Within HISS, the (100) facet of HfTi2Ga2 in P4/mbm, no. 127 (7.2 Å film) (remark: doubtful: it includes the strain energy of another functional's geometry) is found to have a surface energy of 2.27 J/m².
Within r2SCAN+rVV10, the (010) surface of K5AuCl4 in C2/m (6.7 Å film) is found to have a surface energy of 0.35 J/m².
The (110) facet of MgZr4Zn in P4/mmm, no. 123 (6.6 Å film) was studied in PBEsol, where its surface energy equals 1.63 J/m².
Within MACE-MPA-0 (machine-learned potential), the (100) surface of Cs3TaO4 in I-42m (15.3 Å film) is found to have a surface energy of 0.34 J/m².
The (110) facet of TiPd2Zn3 in P4mm, no. 99 (9.0 Å film) was studied in HSE06 (remark: doubtful: it includes the strain energy of another functional's geometry), where its surface energy equals 1.16 J/m².
Within WC, the (010) facet of AlSb in Cm, no. 8 (4.8 Å film) (remark: doubtful: it includes the strain energy of another functional's geometry) is found to have a surface energy of 0.55 J/m².
The (010) facet of Ti3MoCo2Si3 in Amm2, no. 38 (16.1 Å film) was studied in HSE06 (remark: doubtful: it includes the strain energy of another functional's geometry), where its surface energy equals 2.83 J/m².
The (001) surface of Al5Se8 in F-43m (5.2 Å film) was studied in LDA (remark: doubtful: it includes the strain energy of another functional's geometry), where its surface energy equals 0.30 J/m².
The (11-20) facet of BaRh2Zn in R3m, no. 160 (6.6 Å film) was studied in PET-OMat-S (machine-learned potential), where its surface energy equals 1.00 J/m².
The (100) facet of ZrMoO4 in Cmmm, no. 65 (6.7 Å film) was studied in PBEsol+SOC (remark: doubtful: it includes the strain energy of another functional's geometry), where its surface energy equals 0.92 J/m².
The (11-20) facet of NbWSi2C4 in P3m1, no. 156 (4.7 Å film) was studied in HSE06 (remark: doubtful: it includes the strain energy of another functional's geometry), where its surface energy equals 2.05 J/m².
The (0001) facet of La2Se3 in R-3c, no. 167 (13.0 Å film) was studied in HSE06, where its surface energy equals 0.26 J/m².
Within TM, the (100) facet of LaAuN in P4/nmm, no. 129 (3.6 Å film) (remark: doubtful: it includes the strain energy of another functional's geometry) is found to have a surface energy of 1.24 J/m².
Within HISS, the (11-20) surface of Sc2InS in R-3m (7.1 Å film) (remark: doubtful: it includes the strain energy of another functional's geometry) is found to have a surface energy of 1.21 J/m².
Within optB88-vdW, the (11-20) facet of YPt2Al in R-3m, no. 166 (8.7 Å film) (remark: doubtful: it includes the strain energy of another functional's geometry) is found to have a surface energy of 1.60 J/m².
The (110) facet of ZrTi2Mn in P4/mmm, no. 123 (8.5 Å film) was studied in r²SCAN, where its surface energy equals 1.98 J/m².